tetragonal Ru4 Te5 Y5 (space group P4/n) by r2SCAN+rVV10 → formation enthalpy -0.9 eV atom⁻¹